Calculated properties

When a surface Cu atom (bonded to 9 Cu, and to O of the adsorbate; 0.1 Å above the adsorbate-free surface's top heavy atom; one of 3 alike) beside reacted N2O (split into N2 (on Cu) and O (on Cu)) on Cu(111) (clean surface) (adsorbed at a surface density of 1.14 × 10¹⁴ per cm²) is calculated with RPBE ΔSCF on r2SCAN+rVV10 geometries (remark: other products may be lower), the Cu 2p3/2 core-electron binding energy (CEBE) from E_F on a scale anchored to one measured line is 932.45 eV and the Cu 2p3/2 core-level shift with respect to the substrate line is -0.36 eV.